Computed values

- C₁₂H₁₆Te₂ (P2₁, monoclinic): r2SCAN+rVV10 average Bader charge of C -0.12 e
- amorphous HfO2, Co on Hf's site: HSE06 (remark: this method failed its lab check; a learned potential made the glass) σ of ε(-1/-2) − E_VBM over sites 0.39 eV, σ of ε(-2/-3) − E_VBM over sites 0.29 eV
- tin(IV) pyrophosphate (SnP₂O₇) (P2₁/c, monoclinic): r2SCAN phonon entropy Sph(50 K) 10 J/(mol K)
- Co₃NiPt₁₂ (P4/mmm, tetragonal): r2SCAN with spin–orbit coupling nickel orbital moment m_orb for S ∥ c 0.029 μ_B, Ni orbital magnetic moment (spin quantization axis along [110]) 0.017 μ_B